| formula | symmetry | functional | result |
|---|---|---|---|
| Al2 Ba2 Ga1 Pt1 | P4mm, No. 99 | DFT-r2SCAN | formation energy from the elements -0.67 eV atom⁻¹ |
| B4 Ca1 Sc1 | P6/mmm, No. 191 | DFT-r2SCAN | average QTAIM atomic volume of Ca 11.9 Å³; average QTAIM atomic volume of Sc 9.2 Å³; average QTAIM atomic volume of B 11.3 Å³ |
| Al2 O3 | Pm, No. 6 | DFT-r2SCAN | density-of-states mass of conduction electrons 0.45 m0; electron effective density of states (Nc) at 300 K 7.5e+18 cm^-3; energy separation to the next conduction band 2.43 eV; hole effective mass m_p* 8.6 m0; DOS effective mass m*_DOS (holes) 8.8 m0; effective valence band density of states (300 K) 6.5e+20 cm^-3 |
| F6 Ge1 K2 Zn1 | R-3, No. 148 | DFT-r2SCAN | average Bader charge of K 0.90 e; average Bader charge of Zn 1.50 e; average Bader charge of Ge 1.55 e; average Bader charge of F -0.81 e |
| Co2 Fe3 Ir3 | Pmmm, No. 47 | DFT-r2SCAN | average Bader charge of Fe 0.63 e; average Bader charge of Co 0.20 e; average Bader charge of Ir -0.76 e |
| Al1 In1 S2 | C2/m, No. 12 | r²SCAN+rVV10 | density-of-states mass of conduction electrons 0.43 m0; electron effective density of states (Nc) at 300 K 7.2e+18 cm^-3; energy separation to the next conduction band 1.68 eV; hole effective mass m_p* 0.38 m0; DOS effective mass m*_DOS (holes) 0.51 m0; effective valence band density of states (300 K) 9.1e+18 cm^-3 |
| Al5 Co2 Cu1 Ti2 | P4/mbm, No. 127 | DFT-r2SCAN | Im ε_inter at ħω = 3 eV 19; Im ε_inter at ħω = 5 eV 9.6 |
| K2 Np1 O6 Tl3 | C2/m, No. 12 | DFT-r2SCAN | NN Np–O separation 1.96 Å; NN Tl–O separation 2.51 Å; NN K–O separation 2.67 Å |